AsF₁₂Na₆ (space group P1̄, No. 2) / r2SCAN meta-GGA / net magnetic moment: 0.1 μB/atom
CsSrHgF6 (space group Imma) / r2SCAN meta-GGA / net magnetic moment: 0.0 μB/atom
KCdFe₂Br₈ (potassium cadmium iron bromide) (space group C2/m, No. 12) / r²SCAN+U+rVV10 / net magnetic moment: 0.8 μB/atom
KMnUS₃ (potassium manganese uranium sulfide) (space group Cmcm, No. 63) / r2SCAN meta-GGA / net magnetic moment: 0.3 μB/atom